Tl2HgSnTe4 (I-42m); r2SCAN+rVV10; K<sub>0</sub>: 27 GPa